Computed values

HgTe (mercury telluride) in P6_3/mmc, #194, at 4 GPa
functional: GGA-PBEsol
remark: doubtful
density of states within about 0.2 eV of the Fermi energy: 0.381 states/eV per atom

intermetallic CoNi5 in Amm2, #38
functional: HSE06 hybrid DFT
density of states within about 0.2 eV of the Fermi energy: 0.353 states/eV per atom
spin polarisation of the electronic states near the Fermi level: -42.48 %
largest atomic spin magnetic moment: 2.171 μB